First-principles data

Crystal; Symmetry; Method; Average volume per atom [Å³ per atom]
La₇Sb; No. 225; DFT (r2SCAN); 33.3